[HSE06] HfO2 in Pca21, Al on Hf's site next to N on O's site, in its lowest form at each charge (remark: the supercell may bias an open shell's anisotropy; not checked against measurements): change in formation energy at a hydrostatic volume change of -1.5% (charge -1, Fermi level at the valence band top) = -23 meV, change in formation energy at a hydrostatic volume change of +1.5% (charge -1, Fermi level at the valence band top) = 11 meV, change in formation energy at -2% biaxial strain in the (001) plane (charge -1, Fermi level at the valence band top) = -154 meV, change in formation energy at +2% biaxial strain in the (001) plane (charge -1, Fermi level at the valence band top) = 1 meV, change in formation energy at -1% strain under uniaxial stress along [100] (charge -1, Fermi level at the valence band top) = -7 meV, change in formation energy at +1% strain under uniaxial stress along [100] (charge -1, Fermi level at the valence band top) = -8 meV
[PBEsol] B2 NiAl in Pm-3m, vanadium (V, which isn't a vacancy) on Ni's site (remark: not checked against measurements): change in formation energy at a hydrostatic volume change of -1.5% = 98 meV, change in formation energy at a hydrostatic volume change of +1.5% = -95 meV, change in formation energy at -2% biaxial strain in the (001) plane = 52 meV, change in formation energy at +2% biaxial strain in the (001) plane = -131 meV, change in formation energy at -1% strain under uniaxial stress along [100] = 9 meV, change in formation energy at +1% strain under uniaxial stress along [100] = -17 meV
[HSE06] aluminium nitride, H–H defect pair (Hᵢ–Hᵢ), charge-state-specific ground-state geometry (remark: the pair may not be bound; not checked against measurements): change in formation energy at a hydrostatic volume change of -1.5% (charge -2, Fermi level at the valence band top) = 162 meV, change in formation energy at a hydrostatic volume change of +1.5% (charge -2, Fermi level at the valence band top) = -163 meV, change in formation energy at -2% biaxial strain in the (001) plane (charge -2, Fermi level at the valence band top) = 499 meV, change in formation energy at +2% biaxial strain in the (001) plane (charge -2, Fermi level at the valence band top) = -563 meV, change in formation energy at -1% strain under uniaxial stress along [100] in the most favourable orientation (charge -2, Fermi level at the valence band top) = 104 meV, change in formation energy at +1% strain under uniaxial stress along [100] in the most favourable orientation (charge -2, Fermi level at the valence band top) = -103 meV
[RPBE] alpha-cobalt metal, Si on a lattice site (Si(Co)) (remark: this method missed its lab check): change in formation energy at a hydrostatic volume change of -1.5% = -16 meV, change in formation energy at a hydrostatic volume change of +1.5% = 13 meV, change in formation energy at -2% biaxial strain in the (001) plane = -50 meV, change in formation energy at +2% biaxial strain in the (001) plane = 2 meV, change in formation energy at -1% strain under uniaxial stress along [100] = -7 meV, change in formation energy at +1% strain under uniaxial stress along [100] = 1 meV
[HSE06] θ-aluminum(III) oxide in C2/m, #12, H interstitial (Hᵢ), charge-state-specific ground-state geometry (remark: not checked against measurements): change in formation energy at a hydrostatic volume change of -1.5% (charge +1, Fermi level at the valence band top) = 48 meV, change in formation energy at a hydrostatic volume change of +1.5% (charge +1, Fermi level at the valence band top) = -48 meV, change in formation energy at -2% biaxial strain in the (001) plane (charge +1, Fermi level at the valence band top) = 152 meV, change in formation energy at +2% biaxial strain in the (001) plane (charge +1, Fermi level at the valence band top) = -126 meV, change in formation energy at -1% strain under uniaxial stress along [100] (charge +1, Fermi level at the valence band top) = 34 meV, change in formation energy at +1% strain under uniaxial stress along [100] (charge +1, Fermi level at the valence band top) = -32 meV
[HSE06] wurtzite GaN in P63mc, Rh on Ga's site, in its lowest form at each charge (remark: not checked against measurements): change in formation energy at a hydrostatic volume change of -1.5% (charge 0) = 75 meV, change in formation energy at a hydrostatic volume change of +1.5% (charge 0) = -73 meV, change in formation energy at -2% biaxial strain in the (001) plane (charge 0) = 289 meV, change in formation energy at +2% biaxial strain in the (001) plane (charge 0) = -302 meV, change in formation energy at -1% strain under uniaxial stress along [100] in the most favourable orientation (charge 0) = 46 meV, change in formation energy at +1% strain under uniaxial stress along [100] in the most favourable orientation (charge 0) = -56 meV
[HSE06] zinc-blende ZnS in F-43m, #216, vacant Zn site (Va(Zn)), charge-state-specific ground-state geometry (remark: not checked against measurements): change in formation energy at a hydrostatic volume change of -1.5% (charge 0) = 8 meV, change in formation energy at a hydrostatic volume change of +1.5% (charge 0) = -25 meV, change in formation energy at -2% biaxial strain in the (001) plane in the most favourable orientation (charge 0) = -155 meV, change in formation energy at +2% biaxial strain in the (001) plane in the most favourable orientation (charge 0) = -112 meV, change in formation energy at -1% strain under uniaxial stress along [110] in the most favourable orientation (charge 0) = -62 meV, change in formation energy at +1% strain under uniaxial stress along [110] in the most favourable orientation (charge 0) = -27 meV
[HSE06] β-trisilicon tetranitride, Al-for-Si substitution (Al(Si)), charge-state-specific ground-state geometry (remark: the supercell may bias an open shell's anisotropy; not checked against measurements): change in formation energy at a hydrostatic volume change of -1.5% (charge 0) = 120 meV, change in formation energy at a hydrostatic volume change of +1.5% (charge 0) = -120 meV, change in formation energy at -2% biaxial strain in the (001) plane (charge 0) = 321 meV, change in formation energy at +2% biaxial strain in the (001) plane (charge 0) = -366 meV, change in formation energy at -1% strain under uniaxial stress along [100] in the most favourable orientation (charge 0) = 24 meV, change in formation energy at +1% strain under uniaxial stress along [100] in the most favourable orientation (charge 0) = -68 meV